Calculated properties

Si vacancy with 2 N in place of 2 C beside it near the interface of SiO2 on the polar faces of 4H-SiC, at a depth of 3.2 Å in 4H-SiC, measured from interface 1 between its Si face (0001) and SiO₂ | r²SCAN (remark: one site in one model; shallow levels aren't counted; a broken-symmetry spin state) | thermodynamically stable charge state with EF at the 4H-SiC valence band maximum: 0.00 e | most stable charge state when EF lies at the CBM of 4H-SiC: -2 e